Computed values

Calculations on Zr$_5$C$_2$N$_3$ (space group R$\bar{3}$m) with PBE yield a V/N of 12.5 Å^3/atom.